First-principles data

Ga<sub>2</sub>PN (Cm) / BLYP (remark: doubtful: it includes the strain energy of another functional's geometry) / alloy formation enthalpy from the P63mc parent compounds GaN and GaP 242.0 meV atom⁻¹